DFT results

## BL LiNH$_{3}$I
r2SCAN+rVV10 results
remark: this method failed a lab check: normal stiffness
k$_{n}$: 39.9 GPa/nm

## Au (110) deposited on Bi$_{4}$Si$_{3}$O$_{12}$ (110)
r2SCAN+rVV10 results
shortest film–substrate distance: 2.23 Å
interfacial dipole energy: 0.446 eV

## Pm-3m TiRe(111) on P-3m1 BaMg2As2(0001)
r2SCAN+rVV10 with HSE06 band edges results
remark: this method failed a lab check: a barrier's change between two metals on one substrate
barrier height Φ$_{Bn}$: 0.274 eV
barrier height Φ$_{Bp}$: 1.30 eV

## Pnma Cs2S(100) on I-42d ZnGeP2(100)
r2SCAN+rVV10 with HSE06 band edges results
valence band offset ΔE$_{v}$ (positive if lower in the substrate): -1.57 eV
conduction band offset ΔE$_{c}$ (positive if lower in the substrate): -0.218 eV

## CaAgAs (10$\bar{1}$0) deposited on hexagonal MoTe$_{2}$ (0001), lattice match 2
r2SCAN+rVV10 results
shortest film–substrate distance: 2.76 Å

## β-Al$_{0.25}$In$_{0.25}$Ga$_{1.5}$O$_{3}$/β-Al$_{0.75}$In$_{0.5}$Ga$_{0.75}$O$_{3}$ heterojunction on a (001) β-Al$_{0.25}$In$_{0.25}$Ga$_{1.5}$O$_{3}$ substrate
a dielectric-dependent hybrid + spin-orbit coupling results
remark: this method failed a lab check: barrier for holes
valence band offset ΔE$_{v}$ (positive if lower in the second layer): -0.0486 eV

## Im-3m Nb(110) on Pnma ScAlO3(100)
r2SCAN+rVV10 results
remark: this method failed a lab check: work of separation
ideal work of separation: 2.18 J/m2

## Al-terminated Ti$_{2}$AlC (0001)/Cr (110) interface
r2SCAN+rVV10 results
ideal work of separation: 3.43 J/m2
interfacial work of adhesion (bounded above by 2γ of the metal): 3.43 J/m2
equilibrium interface separation d$_{eq}$: 2.15 Å

## InGaAs$_{2}$ (100) [zincblende (110)]/SrN$_{6}$ (011)
r2SCAN+rVV10 with HSE06 band edges results
valence band offset ΔE$_{v}$ (positive if lower in the substrate): 2.54 eV
conduction band offset ΔE$_{c}$ (positive if lower in the substrate): -1.81 eV

## La$_{2}$Si$_{2}$O$_{7}$ (001)/RbErO$_{2}$ (10$\bar{1}$1)
r2SCAN+rVV10 with HSE06 band edges results
remark: 4f levels left out
valence band offset ΔE$_{v}$ (positive if lower in the substrate): -1.15 eV
conduction band offset ΔE$_{c}$ (positive if lower in the substrate): 0.708 eV

## InAs$_{1-x}$Sb$_{x}$ (x = 0.0625)/In$_{0.4375}$Al$_{0.5625}$As$_{0.9375}$Sb$_{0.0625}$ heterojunction on a (001) InAs substrate
HSE06 + spin-orbit coupling results
conduction band offset ΔE$_{c}$ (positive if lower in the first layer): 0.656 eV
valence band offset ΔE$_{v}$ (positive if lower in the second layer): 0.124 eV
theoretical band gap E$_{g}$ of the first layer: 0.212 eV
theoretical band gap E$_{g}$ of the second layer: 0.992 eV

## PrSF (001) deposited on LaSF (001), lattice match 2
r2SCAN+rVV10 results
ideal work of separation: 0.312 J/m2
shortest film–substrate distance: 3.23 Å
interfacial dipole energy: 0.109 eV

## GeSe (100)/6H SiC (10$\bar{1}$0)
r2SCAN+rVV10 with HSE06 band edges results
valence band offset ΔE$_{v}$ (positive if lower in the substrate): 0.816 eV
conduction band offset ΔE$_{c}$ (positive if lower in the substrate): -0.766 eV

## Al (110) deposited on GaAs (110)
r2SCAN+rVV10 results
shortest film–substrate distance: 2.50 Å
interfacial dipole energy: -0.531 eV

## I41/a SrMoO4(001) on F-43m GaAs(110), fit 2
r2SCAN+rVV10 with HSE06 band edges results
valence band offset ΔE$_{v}$ (positive if lower in the substrate): -3.93 eV
conduction band offset ΔE$_{c}$ (positive if lower in the substrate): -0.0581 eV

## CdGaON [Pca2$_{1}$]
r2SCAN meta-GGA results
K$_{0}$: 148 GPa